DFT results

| Formula | Space group | Method | Bulk modulus [GPa] |
|---|---|---|---|
| LuY2Mg3Cu3 | Amm2 | DFT-r2SCAN | 65 |